Simulation summary

With HSEsol, we obtain for Ti₃W₃Al₂ [R32] a density of states within about 0.2 eV of the Fermi energy of 0.688 states/eV per atom.

With r2SCAN, we obtain for Se-site Cl in Mg₂CuGaSe₄ [I4̄2m] (1 in 20) a net spin magnetization integrated over the cell of 1 μB and a maximum spin magnetic moment on a single atom of 0.263 μB.

With PBEsol, we obtain for CuSnZnMnSe₄ [C2] an a-axis lattice constant of 8.151 Å, a b of 11.56 Å, a unit cell dimension c of 5.768 Å, a crystal density of 5.338 g/cm^3, an average nearest-neighbor distance ⟨d_NN⟩ of 2.447 Å and a mean Cu–neighbor distance (4 nearest neighbors) of 2.388 Å.

With HSE06, we obtain for neutral antisite Ni on the Ti sublattice (9-fold site) in HfTi₂Ni₂Si₃ [Pm] (32-atom cell) a density of states within about 0.4 eV of the Fermi energy of 0.530 states/eV per atom.

Calculations on ordered Ba₀.₅Sr₀.₅PdP [P3̄m1] with r2SCAN yield a ΔH_f of -1.10 eV per atom.

With LDA, we obtain for I substituting for Se (site 1 of 2) in Cu3PS2Se2 [Pmn21] (1 in 8) (remark: doubtful) a net spin magnetization integrated over the cell of 0.413 μB and a maximum spin magnetic moment on a single atom of 0.064 μB.

With WC, we obtain for the Zr₂Rh₂Ag(100) surface [P4/mbm] (7.5 Å film) (remark: doubtful: it includes the strain energy of another functional's geometry) a surface energy per unit area of 2.10 J m⁻².

With SevenNet-l3i5 (machine-learned potential), we obtain for Ga3Al2PSb4 [R3m] a K_0 of 46 GPa.

Calculations on a neutral Zn vacancy defect in YPd₂Zn₄ [P4₂/mnm] (28-atom cell) with r2SCAN yield a density of states within about 0.4 eV of the Fermi energy of 0.384 states/eV per atom.

Calculations on Al-site Re (site 2 of 2) in D022 VAl₃ (1 in 27) with HISS yield a density of states within about 0.4 eV of the Fermi energy of 0.253 states/eV per atom.

Calculations on the Ca₃Ir₂Ge₄(010) surface [C2/m] (4.3 Å film) with PBEsol yield a vacuum work function of 3.66 eV.

With r2SCAN, we obtain for the AgZnInSe₃(010) surface [Cm] (4.1 Å film) a surface energy per unit area of 0.30 J m⁻².